## cubic indium(III) oxide, hafnium substituting for indium (HfIn), C2-symmetric In site, charge +1, no free-carrier scattering, 1e20 defects/cm³
HSE06 (partly with r²SCAN force constants) + T-matrix and Boltzmann transport results
remark: the same calculation in r2SCAN missed its lab check on dopants that give free carriers
κL (300 K, defect mass perturbation only): 12.3 W/m-K

## the gas-phase dissociative electron attachment e⁻ + CHFBrI → CHFBr + I⁻
CCSD(T)//ωB97X-D3(BJ) results
remark: not checked against measurements
thermochemical reaction threshold ΔE(0 K): -0.87 eV

## ferroelectric t-BaTiO3(001) (P4mm) between (001)-oriented rhodium plates with no voltage across them, 16 cation planes thick, ending in TiO2 below and BaO above, fcc Rh strained to fit the film, abrupt single-domain model, polarized toward the top interface
r²SCAN+rVV10 results
remark: not checked against measurements
zero-field polarization along the film normal for the mid-film geometry: 36.9 μC/cm²
D-field in the middle of the film: 37.4 μC/cm²
out-of-plane strain εzz in the middle of the film (vs. bulk at the same in-plane lattice constants): 0.2 %
mean cation–anion relative polar displacement along the plane normal in the bulk: 0.14 Å

## elementary step *SiCl3N(C(CH3)(NCH(CH3)2))(CH(CH3)2) → *SiCl3 + *iPr-amd on the Si termination of CoSi2(111), iPr-amd: N,N'-diisopropylacetamidinate
harmonic transition-state theory on optB88-vdW//rev-vdW-DF2 results
remark: the same calculation in rev-vdW-DF2 missed its lab check on barriers; a lower path, on which other bonds change too, may exist
log10(k_rev/s⁻¹) at 300 °C, per site at unit coverages: -18.0
log10 of the reactive sticking coefficient at 300 °C: -20.6